Simulation summary

With HSEsol, we obtain for neutral antisite Mn on the Ge sublattice in a sheet of Mn2GeI6 (36-atom cell) (remark: not the ground state) an electron affinity χ of 3.1 eV. With DFT-r2SCAN, we obtain for Cl substituting for O in Sc2AsO (R-3m) (14.3% Cl) an electronic DOS in a window of about ±0.4 eV centered on the Fermi energy of 0.360 states/eV per atom.